Simulation summary

When the fifth transition state in the aqueous cleavage of the Si-H bond of SiH(NH2)2-H (a cluster model of hydrogen-rich nitride or polysilazane) by water (3 further explicit waters, in pure water, associative path; at this point: Si-H breaks) is calculated with B3LYP-D4/C-PCM, the Si-H distance (bond to the leaving group) is 2.356 Å and the magnitude of the imaginary frequency is 413 cm-1.